Task: estimate the r2SCAN+rVV10 result for C₁₃H₂₃BN₂ [P2₁].
Answer: electron effective mass 8.10 m₀